First-principles data

conversion of the SiCl3OC(CH3)(CHC(CH3)(O)) adsorbate to acetylacetonate and SiCl3 adspecies at the Si-terminated (111) face of CoSi2, acac: acetylacetonate by rev-vdW-DF2 (remark: this method missed its lab check; a lower, chelated state may have been missed; DFT didn't follow the whole path) => activation energy (E_a) relative to the adsorbed reactant state 1.41 eV
CCO* dissociation into CO* and C* on Ni(111) by r²SCAN+rVV10//rev-vdW-DF2 (remark: the same calculation in rev-vdW-DF2 missed its lab check) => activation energy (E_a) relative to the adsorbed reactant state 1.04 eV
CH3NHCH2(ads) → CH3NHCH(ads) + H(ads) on the Co(0001) surface by r²SCAN+rVV10//rev-vdW-DF2 (remark: the same calculation in rev-vdW-DF2 missed its lab check) => activation energy (E_a) relative to the adsorbed reactant state 0.61 eV
the reaction RuOF* → RuF* + O* on Ru(0001) by RPBE//rev-vdW-DF2 => activation energy (E_a) relative to the adsorbed reactant state 0.32 eV
the reaction Hf(NH2)Cl4* → HfCl4* + NH2* on Hf/N-terminated HfN(100) by rev-vdW-DF2 (remark: this method missed its lab check; the program warned about an electronic state) => activation energy (E_a) relative to the adsorbed reactant state 1.08 eV
formation of Cu(P(CH3)3)* and CH3C(O)CHC(CH2)O* from the adsorbed Cu(CH3C(O)CHC(CH2)O)(P(CH3)3) complex on Cu(111) by optB88-vdW//rev-vdW-DF2 (remark: the same calculation in rev-vdW-DF2 missed its lab check; the top lies below the separated reactants or products) => activation energy (E_a) relative to the adsorbed reactant state 0.40 eV
the reaction CH2CNH* → CH2CN* + H* on Al-terminated RuAl(100) by RPBE//rev-vdW-DF2 => activation energy (E_a) relative to the adsorbed reactant state 1.66 eV, transition-state energy relative to the gas-phase reactant -0.11 eV
CHNH2_ads → CNH2_ads + H_ads on silicon-terminated tetragonal MoSi2(112) by RPBE//rev-vdW-DF2 (remark: the surface itself rearranges) => activation energy (E_a) relative to the adsorbed reactant state 0.96 eV
reaction Ti(CH3CH(CH3)O)(NH)* → Ti(CH3CH(CH3)OH)N* on N/Ti-terminated TiN(100) by optB88-vdW//rev-vdW-DF2 (remark: the same calculation in rev-vdW-DF2 missed its lab check) => activation energy (E_a) relative to the adsorbed reactant state 2.35 eV
the reaction tmeda* → CH3N(CH2)CH2CH2N(CH3)CH3* + H* on Co/Si-terminated CoSi(100), tmeda: tetramethylethylenediamine by RPBE//rev-vdW-DF2 => activation energy (E_a) relative to the adsorbed reactant state 0.87 eV, transition-state energy relative to the gas-phase reactant 0.73 eV
the reaction CH3NH* → CH3* + NH* on Ni/Si-terminated NiSi(111) by rev-vdW-DF2 (remark: this method missed its lab check) => activation energy (E_a) relative to the adsorbed reactant state 1.96 eV
the reaction CHNH2* → CNH2* + H* on Rh(111) by RPBE//rev-vdW-DF2 => activation energy (E_a) relative to the adsorbed reactant state 0.35 eV